{"compound": "germanium-I", "system": "O–F complex (O_i–F_i), at the measured lattice, charge -1, Cs symmetry, atom: the defect's F, with 4 Ge and 1 O as neighbours", "method": "r2SCAN", "remark": "the cell may be too small", "Einstein frequency along the stiffest axis (all other atoms fixed) [1/cm]": 227, "second-highest vibrational wavenumber from the single-atom partial Hessian (all other atoms frozen) [1/cm]": 211, "lowest vibrational wavenumber from the single-atom partial Hessian (all other atoms frozen) [1/cm]": 176}
{"compound": "one Ru atom replacing one Al atom 5.7 Å under the Al-terminated (100) face of NiAl", "method": "rev-vdW-DF2", "perpendicular height of ruthenium measured from the outermost atoms of the clean surface [Å]": -5.70, "Ru displacement from the ideal lattice site [Å]": 0.03, "shortest d(Ru–Ni) [Å]": 2.56, "shortest d(Ru–Al) [Å]": 2.74, "q_Bader(Ru) [e]": -0.72, "maximum relaxation distance of any host atom [Å]": 0.11}
{"compound": "amorphous Ga-Zn oxide (Ga:Zn = 1:2)", "system": "O atom (bonded to 3 Zn; 2.31 Å from the defect) at interstitial H (charge -1; as a hydroxyl; nearest metals Zn at 2.3 Å, Zn at 2.4 Å, Zn at 2.6 Å, Zn at 2.7 Å and Ga at 3.0 Å)", "method": "r2SCAN", "remark": "not checked against measurements; a learned potential made the glass; metals trap two of the electrons, and in HSE06 such forms are almost never as stable as charge +1; includes a lasting rearrangement of the glass; without the cell's charged background, about 0.2 eV higher per unit of positive charge; with the core hole its sign may differ", "O 1s BE shift (initial state only) vs. mean O BE of the defect-free film [eV]": -0.57, "initial-state contribution to the O 1s binding energy shift, referenced to the same atom with no defect present [eV]": -0.08}
{"compound": "clean MgO(100) slab", "system": "ligand transfer O* + COCl2 → O-COCl* + Cl*, which hands Cl to a top Mg atom (originally bonded to 5 O), 1.41 nm² cell", "method": "r2SCAN+rVV10", "length of the Cl–Mg bond formed in the reaction, in the product geometry [Å]": 2.36, "length of the C–O bond formed in the reaction, in the product geometry [Å]": 1.32}
{"compound": "O adatoms on Al/Cu-terminated η2-CuAl(001), axes b < c < a", "system": "1.23 nm² cell", "method": "rev-vdW-DF2", "remark": "not checked against measurements; the surface itself rearranges; at best metastable in rev-vdW-DF2; may be far too high, as forms that rebuild the surface were set aside", "adsorbate formation energy averaged over the layer, 10.6 nm⁻², with the chemical potential set by O2(g) [eV]": -3.87}
{"compound": "reaction Rh(cyclo[CH2CH2CHCHCH2CHCHCH])(Cp)* → Rh(Cp)* + cyclo[CH2CH2CHCHCH2CHCHCH]* on Rh(211)", "method": "r2SCAN+rVV10//rev-vdW-DF2", "remark": "the same calculation in rev-vdW-DF2 missed its lab check; an adsorbate's ring lies on the surface, and has nearly left its metal; the slab's lower magnetic state isn't used", "activation energy from the adsorbed reactant [eV]": 0.21}
{"compound": "hydroxylated hexagonal La2O3(0001) with a surface OH concentration of 10.0 × 10¹⁴ cm⁻²", "system": "reaction O-H* + O-Ti(NMe2)3* → (O)2Ti(NMe2)2* + HNMe2 (later ligand exchange; following O-H* + Ti(NMe2)4 → O-Ti(NMe2)3* + HNMe2; the grafted Ti is bonded to one O and one OH of the surface), 1.20 nm² cell", "method": "rev-vdW-DF2//r2SCAN+rVV10", "remark": "r2SCAN+rVV10 missed its lab check on barriers", "energy barrier [eV]": 0.13, "reverse activation energy from the adsorbed products [eV]": 0.14}
{"compound": "HfZrO4", "space_group": "Pc", "system": "Mg on Hf's site next to Sr on Hf's site, polar orthorhombic phase, Hf and Zr in alternate (001) planes, charge -1, spin 1/2, about C1 symmetry, nucleus: O with 1 O at 1.33 Å, 1 Mg at 2.13 Å and 1 Zr at 2.27 Å, with the most spin", "method": "DD-PBE0 on HSE06 geometries", "remark": "this charge is never the stable one", "isotropic part of the ¹⁷O hyperfine tensor [MHz]": -35.3, "uniaxial hyperfine constant b of the oxygen-17 nucleus (A∥ = a + 2b) [MHz]": -78.4, "CQ(¹⁷O) [MHz]": -14.8, "local spin population from Voronoi analysis [electrons]": 0.440}
{"compound": "α-cristobalite SiO2(101) slab bearing 4.9 single silanols (≡Si-OH) per square nanometer of surface", "system": "band of the torsion of OH bonded to Si (mixed with the bend of MoH bonded to two N and O; the highest in wavenumber of 3 such; one mode per cell) at the reacting site after the step O-Mo(NMe2)3* → O-MoH(NMe2)2* + MeN=CH2 (earlier: Mo(NMe2)4 binds at O-H and loses NMe2 as HNMe2), 1.6 nm² cell", "method": "r2SCAN+rVV10", "remark": "the product may have lower forms", "contribution of the assigned motion to the band [%]": 53}
{"compound": "Ir(111), with a quarter layer of O in fcc hollows (2×2)", "system": "band of the C-H stretch of CH bonded to two C and Ru (the lower in wavenumber of 2 such; one mode per cell) at the reacting site after the step RuCp2 → C10H9Ru* + H* (RuCp2 dissociates at a C-H bond of a ring), 1.0 nm² cell", "method": "r2SCAN+rVV10", "remark": "not checked against measurements; the product may have lower forms", "IR intensity per cell with the field normal to the surface [km/mol]": 0.2}
{"compound": "gas-phase ligand-exchange reaction WHCl5 + BH3 → WH2Cl4 + BH2Cl", "method": "ωB97X-D3(BJ)", "length of the reacting W–Cl bond in the first reactant [Å]": 2.28, "first-reactant Mayer bond order for the W–Cl bond that undergoes reaction": 1.12, "Hirshfeld partial charge on the W atom of the first reactant [e]": 0.53, "length of the reacting B–H bond in the second reactant [Å]": 1.20, "MBO(B–H) for the reacting bond in the second reactant": 0.98, "Hirshfeld charge of the boron atom in the second reactant [e]": 0.18}
{"compound": "Ga2O3 in the amorphous state", "system": "Ga atom (bonded to 6 O at 1.87 to 2.22 Å), defect-free, quenched sample 8", "method": "r2SCAN", "remark": "such values missed their lab check; a learned potential made the glass", "C_Q (e²qQ/h) of ⁷¹Ga [MHz]": 9.0, "asymmetry parameter of the nuclear quadrupole interaction": 0.84}
{"compound": "amorphous indium gallium zinc oxide with an atomic ratio of In:Ga:Zn = 1:1:4", "system": "mean spectrum of 48 random O atoms, defect-free, 1 eV broadening, energy scale calibrated to ZnO's measured peak", "method": "LAK with a full core hole on r2SCAN geometries", "remark": "not checked against measurements; a learned potential made the glass", "absorption cross-section at the only O K-edge peak [Mb]": 0.93}
{"compound": "gas-phase oxidative addition RhCp(CO) + GeH4 → RhH(GeH3)Cp(CO)", "method": "ωB97X-D3(BJ)", "Ge–H distance in the product (broken bond) [Å]": 2.47, "Mayer bond order (MBO) of the cleaved Ge–H bond in the product": 0.07, "Rh-Ge distance in the product (new bond) [Å]": 2.39, "Mayer bond order (MBO) of the newly formed Rh–Ge bond in the product": 0.85, "Rh-H distance in the product (new bond) [Å]": 1.55, "Mayer bond order (MBO) of the newly formed Rh–H bond in the product": 0.82}
{"compound": "SiO2 on Si0.75Ge0.25(110) strained to Si", "system": "Si atom (bonded to 1 F at 1.59 Å, 2 O at 1.60 to 1.62 Å and 1 Si at 2.32 Å; bonded to the added F; 1.3 Å into the amorphous SiO2 from the interface) at a Si dangling bond (backed by two O and one Si) with added F (charge 0; 1.7 Å into the amorphous SiO2 from the interface) in a stack", "method": "HSE06 ΔSCF", "remark": "atoms' shifts narrowly missed their lab check; one small model of the interface; the frozen core made Si's shifts 12% too large in test molecules; includes this model's interface dipole", "ΔBE(Si 2p) vs. the interior average of defect-free Si0.75Ge0.25 [eV]": 2.75}
{"compound": "4H-silicon carbide", "space_group": "P63mc", "system": "Si–Sc complex (Si_C–Sc_Si), 4H polytype, charge 0, spin 1/2, on the quasi-cubic site of C and the quasi-cubic site of Si, about C3v symmetry, nucleus: Si with 3 Si at 2.17 to 2.18 Å and 1 Sc at 2.53 Å, part of the defect and with the most spin", "method": "PBEsol on HSE06 geometries", "local spin population from Voronoi analysis [electrons]": 0.396}
{"compound": "α-quartz GeO2", "space_group": "P3121", "system": "S on O's site, net spin 0 μB at charge +2 and 1 μB at charge +1, in a metastable form at charge +1", "method": "HSE06", "remark": "it has rearranged away from the named sites; the same atoms are lower as another defect", "charge-state transition level (+2/+1) referenced to the VBM [eV]": 3.05, "charge-state transition level (+2/+1) under the CBM [eV]": 2.53}
{"compound": "cubic diamond (carbon)", "system": "Sn–vacancy pair (V_C–Sn_C), charge 0, spin 1, about D3d symmetry, nucleus: C with 3 C at 1.51 Å and 1 Sn at 2.09 Å, with the most spin, mean of 6 alike", "method": "r2SCAN on HSE06 geometries", "remark": "in a test radical the isotropic part was over 25% off the all-electron value", "isotropic ¹³C hyperfine coupling constant [MHz]": 42.4, "dipolar part of the ¹³C hyperfine interaction, (A∥ − A_iso)/2 [MHz]": 14.4}
{"compound": "gaseous CoCp(NMe3)", "system": "name: (cyclopentadienyl)(trimethylamine)cobalt", "method": "binary-encounter-Bethe (BEB) theory on Hartree-Fock orbitals with an ωB97M-V threshold", "remark": "not checked against measurements", "maximum total EI cross section [Å²]": 25.2, "electron energy at the ionization cross section maximum [eV]": 82}
{"compound": "scission of the Si-O bond of Si(CH2Cl)(CH3)2-OSiH3 by water in aqueous medium, with Si(CH2Cl)(CH3)2-OSiH3 a cluster model of a silylated oxide or low-k film", "system": "3 further explicit waters, in pure water, associative path", "method": "PBE0-D3(BJ)/SMD//B3LYP-D4", "remark": "this method missed its lab check", "Gibbs energy of activation at 25 °C taken as the largest increase from the reactants or any preceding minimum [kJ/mol]": 129.7, "lg(k/s⁻¹) per bond from Eyring theory in pure H2O at 25 °C": -9.9}
{"compound": "gaseous 2,3-dimethyl-1,3-butadiene (dmbd)", "system": "C atom (bonded to 2 H and C; one of 2 alike), isolated molecule", "method": "all-electron r2SCAN ΔSCF on r2SCAN+rVV10 geometries", "C 1s core-level shift with respect to C bound to 4 H atoms in gaseous CH4 [eV]": -1.20}
{"compound": "the gas-phase reaction MoCl5 + Si(OH)(NH2)3 → Mo(OSi(NH2)3)Cl4 + HCl", "system": "second reactant: a molecular model of a silanol on nitride; surface modeled: silicon nitride", "method": "PBE0-D3(BJ)//ωB97X-D3(BJ)", "remark": "not checked against measurements; another of the model's groups binds in the highest saddle, which may lie too low", "ΔH‡ (298 K, doublet path, vs. separated reactants) [kJ/mol]": -35.9}
{"compound": "isolated slab with 6 metal-atom layers built from bulk P42/nmc HfO2 in the (001) orientation", "system": "indexed on a 3.6 × 3.6 × 5.2 Å cell, with 2 H2O taken up on each face per 25 Å² cell", "method": "r2SCAN on r2SCAN+rVV10 geometries", "remark": "not checked against measurements; the film left that phase as it relaxed, and what it became depends on the search; sensitive to the arrangement of H", "absolute difference in E_vac between the top and bottom surfaces [eV]": 0.00}
{"compound": "theta-alumina", "system": "Au_i migration, path: the lowest for long-range travel along one line, charge +1", "method": "r2SCAN", "remark": "a rival form or path lies close; not checked against measurements", "lowest eigenvalue of the saddle-point elastic dipole tensor relative to the orientation-averaged ground state (positive for lattice expansion) [eV]": -4.4, "intermediate principal value of the saddle-point elastic dipole tensor relative to the orientation-averaged ground state (positive = expansive) [eV]": 1.9, "max. principal value of the migration dipole tensor, transition state minus orientational average of the ground state (> 0 for expansion) [eV]": 7.8}